First-principles data

We ran HSE06 on NiZn2Al6 (space group P-62m) and found that its density of states N(E) averaged over approximately EF ± 0.2 eV is 0.246 states/eV per atom.

We ran LDA on BaRhIrAl2 (space group I-4m2) and found that its ΔHf is -0.63 eV/atom.